First-principles data

compound & space group & case & method & remark & ²⁷Al isotropic hyperfine coupling constant [MHz] & axial part b of the aluminum-27 hyperfine interaction (A∥ = A$_{iso}$ + 2b) [MHz] \\
\hline
alpha-aluminum oxide & R$\bar{3}$c, #167 & C$_{O}$–F$_{O}$ pair, charge +1, spin 1, about C1 symmetry, nucleus: Al with 5 O at 1.85 to 1.99 Å and 1 C at 1.97 Å, 1.97 Å from the atom with the most spin & PBEsol on HSE06 geometries & the ground state is unsure; the isotropic part lacks core polarization & 10.8 & 3.95 \\
wurtzite aluminum nitride & - & Ge$_{Al}$–N$_{i}$ pair, charge -1, spin 1/2, about Cs symmetry, nucleus: Al with 4 N at 1.87 to 1.89 Å, 3.21 Å from the atom with the most spin, mean of 2 alike & r2SCAN on HSE06 geometries & this charge is never the stable one; the isotropic part lacks core polarization & 8.88 & 1.37 \\